{"formula": "CrB-type nickel monoboride", "case": "-3.6% biaxial strain in the (100) plane", "xc": "r²SCAN", "density of states within about 0.2 eV of the Fermi energy [states/eV per atom]": 0.288, "average Fermi velocity [10⁵ m/s]": 4.521, "direction-averaged ω_p [eV]": 5.070, "direction-averaged resistivity scaling figure of merit (ρ_0λ) [10⁻¹⁶ Ω m²]": 10.56, "energy relative to the unstrained structure [meV atom⁻¹]": 31.43, "average in-plane stress (tensile positive) [GPa]": -18.95}
{"formula": "L12 TaCo3", "sg": "Pm-3m", "xc": "LDA", "density of states within about 0.2 eV of the Fermi energy [states/eV per atom]": 1.034, "average Fermi velocity [10⁵ m/s]": 2.482}
{"formula": "tetragonal NbSiAs", "sg": "P4/nmm", "case": "at 4 GPa", "xc": "GGA-PBEsol", "density of states within about 0.2 eV of the Fermi energy [states/eV per atom]": 0.189, "direction-averaged ω_p [eV]": 2.214, "in-plane Drude plasma frequency [eV]": 2.240, "Drude plasma energy ħω_p along the c axis [eV]": 2.162, "direction-averaged resistivity scaling figure of merit (ρ_0λ) [10⁻¹⁶ Ω m²]": 43.78, "in-plane ρλ product [10⁻¹⁶ Ω m²]": 41.72}
{"formula": "tetragonal intermetallic NiRuCu2", "sg": "I4/mmm", "xc": "GGA-PBEsol", "density of states within about 0.2 eV of the Fermi energy [states/eV per atom]": 1.182, "average Fermi velocity [10⁵ m/s]": 1.885, "spin polarization ratio near the Fermi energy [%]": -49.59, "Voigt–Reuss–Hill shear modulus [GPa]": 66.56, "Young's modulus E in the Hill approximation [GPa]": 180.9, "stiffness matrix element C11 [GPa]": 263.4}
{"formula": "tetragonal TiH2 (titanium hydride)", "sg": "P42/mnm", "xc": "LDA (VWN)", "density of states within about 0.2 eV of the Fermi energy [states/eV per atom]": 0.350}
{"formula": "Al3N2P", "sg": "P3m1", "xc": "r²SCAN", "density of states within about 0.2 eV of the Fermi energy [states/eV per atom]": 0.083, "Voigt–Reuss–Hill shear modulus [GPa]": 74.06, "Young's modulus E in the Hill approximation [GPa]": 188.5, "stiffness matrix element C11 [GPa]": 235.2, "stiffness matrix element C12 [GPa]": 68.40, "stiffness matrix element C13 [GPa]": 78.38}
{"formula": "L12 scandium trialuminide", "case": "+2.4% biaxial strain in the (111) plane", "xc": "AM05", "density of states within about 0.2 eV of the Fermi energy [states/eV per atom]": 0.349, "average Fermi velocity [10⁵ m/s]": 6.697, "direction-averaged ω_p [eV]": 5.662, "in-plane Drude plasma frequency [eV]": 5.647, "Drude plasma energy ħω_p along the c axis [eV]": 5.692, "direction-averaged resistivity scaling figure of merit (ρ_0λ) [10⁻¹⁶ Ω m²]": 13.01}
{"formula": "4H-Ag", "sg": "P63/mmc", "case": "-4.5% biaxial strain in the (0001) plane", "xc": "SCC-DFTB (tight binding)", "density of states within about 0.2 eV of the Fermi energy [states/eV per atom]": 0.312, "average Fermi velocity [10⁵ m/s]": 12.25, "energy relative to the unstrained structure [meV atom⁻¹]": 44.75, "average in-plane stress (tensile positive) [GPa]": -8.847}
{"formula": "tetragonal Ti2TaWN2 (titanium tantalum tungsten nitride)", "sg": "P4mm", "xc": "r²SCAN", "density of states within about 0.2 eV of the Fermi energy [states/eV per atom]": 0.787}
{"formula": "cubic intermetallic YCu2In", "sg": "Fm-3m", "case": "on the lattice of YAg2In", "xc": "SCAN", "density of states within about 0.2 eV of the Fermi energy [states/eV per atom]": 0.359, "average Fermi velocity [10⁵ m/s]": 7.214}
{"formula": "RhIrAl2", "sg": "P4/mmm", "xc": "SCAN", "density of states within about 0.2 eV of the Fermi energy [states/eV per atom]": 0.247, "average Fermi velocity [10⁵ m/s]": 4.604}
{"formula": "WMoCSi", "sg": "P3m1", "xc": "GGA-PBE", "density of states within about 0.2 eV of the Fermi energy [states/eV per atom]": 0.343, "average Fermi velocity [10⁵ m/s]": 4.380}